crystal	functional	remark	activation enthalpy at 298 K (from separated reactants, triplet path) [kJ/mol]
gas-phase reaction between Nb(CH3)3Cl2 and atomic O yielding Nb(CH2)(CH3)2Cl2 and OH by abstraction	ωB97M-V//ωB97X-D3(BJ)	this method missed its lab check on activation energies	14.0